{"compound": "Zr0.8La0.2O1.9 glass", "method": "r2SCAN+rVV10", "remark": "a learned potential made the glass", "high-frequency dielectric constant ε∞": 4.61, "static dielectric constant (electronic + ionic)": 25.2}
{"compound": "Si0.36Al0.35Ti0.22P0.07O1.86 glass", "method": "r2SCAN+rVV10", "remark": "a learned potential made the glass", "high-frequency dielectric constant ε∞": 2.85, "static dielectric constant (electronic + ionic)": 7.27}
{"compound": "amorphous Si45N30C25 at 2.381 g/cm³", "method": "r2SCAN+rVV10", "remark": "a learned potential made the glass", "high-frequency dielectric constant ε∞": 5.04, "static dielectric constant (electronic + ionic)": 8.71}
{"compound": "silicon aluminum oxynitride glass (Al/(Si+Al) = 0.4, N/(N+O) = 0.31)", "method": "r2SCAN+rVV10", "remark": "a learned potential made the glass", "high-frequency dielectric constant ε∞": 2.96, "static dielectric constant (electronic + ionic)": 6.81}